r²SCAN run on Li7PH4 (I4/mmm) finished: average volume per atom = 10.2 Å^3/atom
r²SCAN run on Fe6Rh2N (Cmmm) finished: average volume per atom = 12.0 Å^3/atom